Simulation summary

MoRu (space group Pm-3m) by MACE-MPA-0 (machine-learned potential) → ΔH_mix from the Im-3m end members Mo and Ru 28.71 meV/atom